According to r²SCAN on HSE06 geometries, a nearest-neighbor N_O–Sr_Hf pair in monoclinic hafnium oxide (charge +2, spin 1/2, on the O site with 3 Hf at a mean 2.08 Å, about C1 symmetry, nucleus: Hf with 7 O at 2.02 to 2.24 Å and 1 N at 2.56 Å, 2.56 Å from the atom with the most spin) (remark: the isotropic part lacks core polarization) has a ¹⁷⁷Hf isotropic hyperfine parameter a_iso of 14.1 MHz and a dipolar ¹⁷⁷Hf hyperfine coupling constant T (A∥ = a_iso + 2T) of 0.90 MHz.